Calculated properties

We ran ωB97M-V/C-PCM//B3LYP-D4 on the aqueous-phase hydrolysis of the Si-Ge linkage by water in the Si(OH)3-Ge(SiH3)3 cluster representing SiGe (3 additional explicit water molecules, pure water, associative mechanism) (remark: this method missed its lab check; ωB97M-V's barriers for Ge and SiGe are far above those from measured etch rates) and found that its free energy of activation ΔG_act (25 °C, max. rise from reactants or any prior minimum) is 70.8 kJ mol⁻¹ and its log₁₀(k_TST/s⁻¹) per bond (pure H₂O, 25 °C) is 0.4.

When an O atom (bonded to 3 Ga; 3.51 Å from the defect) at interstitial H (charge -1; as H on metal; nearest metals Ga at 1.5 Å, Ga at 2.5 Å, Ga at 3.0 Å, Ga at 3.1 Å and Ga at 3.3 Å) in amorphous In-Ga oxide (In:Ga = 1:2) is calculated with HSE06 on r²SCAN geometries (remark: such values missed their lab check; a learned potential made the glass; usually not the lowest form at this charge), the nuclear quadrupole coupling constant C_Q of ¹⁷O is 5.77 MHz.

When substitutional Li on the Ga site neighboring substitutional O on the N site (Li_Ga–O_N) in hexagonal gallium(III) nitride (charge +1, spin 1, about C1 symmetry, nucleus: Ga with 4 N at 1.93 to 1.95 Å, 1.95 Å from the atom with the most spin, the highest in isotropic coupling's size of 3 such) is calculated with r²SCAN on HSE06 geometries, the e²qQ/h for ⁶⁹Ga is 11.1 MHz and the N↑ − N↓ in the atom's Voronoi cell is -0.005 electrons.

When an ordered monolayer of the alcohol C10H5F17O (R-OH → RO* + ½ H2, R = 1H,1H,2H,2H-perfluorodecyl) on adsorbate-free TiN(100) (areal density 2.8 nm⁻², 1-molecule supercell) is calculated with rev-vdW-DF2 (remark: this kind of calculation missed its lab check; such tilts were far too large), the cant angle of the chains from the surface normal is 48 degrees.